Computed values

At the DFT-HSE06 level, Ag_i in hexagonal gallium(III) nitride (charge +2, spin 1/2, about Cs symmetry, nucleus: Ga with 4 N at 1.90 to 2.01 Å and 1 Ag at 2.57 Å, 2.01 Å from the atom with the most spin, mean of 2 alike) (remark: the isotropic part lacks core polarization) shows an A_iso(⁶⁹Ga) of -78.5 MHz and an axial hyperfine coupling constant b of ⁶⁹Ga (with A∥ = a + 2b) of -1.43 MHz.